Computed values

Task: estimate the HSE12s result for Zn5S2Te3 in I-4m2.
Answer: calculated smallest direct gap 2.170 eV and hole mass (harmonic mean over directions) 0.323 m_e